Simulation summary

HfMnIr<sub>2</sub> in Fm-3m, cubic, (110)-oriented surface, film 6.7 angstroms in thickness; PBEsol; surface energy per unit area 2.20 J/m²
Zr<sub>2</sub>CSi in Pmn2<sub>1</sub>, orthorhombic, (100)-oriented surface, film 9.6 angstroms in thickness; PBEsol; workfunction 3.43 eV
Ga<sub>3</sub>AlNP<sub>3</sub> in Pmm2, orthorhombic, In dopant on a Ga site (site 3 of 3), on 1 of 12 sublattice sites; LDA; theoretical largest energy gap near the Fermi level 0.699 eV; theoretical E<sub>gap</sub> (HOMO-LUMO) 0.699 eV
RhPt2Pd8 in C2/m, (001) surface, 11.8 Å film; r²SCAN; workfunction 4.93 eV
Ti8Al4C3N in P2/m; PBEsol; density of states within about 0.4 eV of the Fermi energy 0.397 states/eV per atom
Al<sub>6</sub>P<sub>4</sub>AsSb in Pm, monoclinic; RS-DDH; theoretical largest energy gap near the Fermi level 1.276 eV; theoretical E<sub>gap</sub> (HOMO-LUMO) 1.276 eV
SrAl<sub>12</sub> in I4/mmm, tetragonal, neutral Sr monovacancy, in the aluminum-rich limit, using a cell of 52 atoms; r²SCAN; E<sub>f</sub> 1.80 eV
IrPd<sub>2</sub>Te<sub>6</sub> in P-31m, trigonal, neutral Pd monovacancy, 27 atoms per supercell, pure elements as reference; PET-MAD-S 1.6 (machine-learned potential); E<sub>f</sub> 1.29 eV
Sc<sub>3</sub>Ge<sub>4</sub> in Cmcm, orthorhombic, neutral Sc monovacancy (7-fold site), in the scandium-rich limit, using a cell of 42 atoms; PBEsol; E<sub>f</sub> 3.36 eV
Sn2NiF6 in P-3, sheet, 2 layers; r2SCAN+rVV10 (remark: doubtful); hole conductivity effective mass (directional harmonic mean) 3.656 m₀
VCuZn<sub>6</sub> in P4/mmm, tetragonal, neutral vanadium monovacancy, 32-atom host supercell; BEEF-vdW; density of states within about 0.4 eV of the Fermi energy 0.384 states/eV per atom; spin polarisation in the vicinity of the Fermi level 9.08 %; total spin moment m<sub>s</sub> of the cell 1.452 μB; maximum local spin moment 0.785 μB
CdHgSeTe in P3m1, trigonal, Sb dopant on a Se site (site 1 of 3), on 1 of 9 sublattice sites; WC; theoretical E<sub>gap</sub> (HOMO-LUMO) 0.000 eV
Al<sub>3</sub>Te<sub>4</sub> in C2/m, monoclinic; rev-vdW-DF2; lattice parameter a 7.011 angstrom; length of lattice vector b 4.047 angstrom; lattice constant c 13.53 angstrom; crystallographic density D<sub>x</sub> 5.194 g/cm^3; mean nearest-neighbor separation 2.767 angstrom; average distance between Te and its 3 nearest neighbours 2.779 angstrom
Hf2ZrTaSi2 in Fmm2, (110) surface, 8.9 Å film; HSE06; density of states within about 0.2 eV of the Fermi energy 0.657 states/eV per atom
Pd2Au12AlIn in Cmmm; r²SCAN; density of states within about 0.4 eV of the Fermi energy 0.309 states/eV per atom
Hf<sub>4</sub>Ni<sub>2</sub>AsP in P-1, triclinic; PBEsol; formation energy from the elements -0.94 eV per atom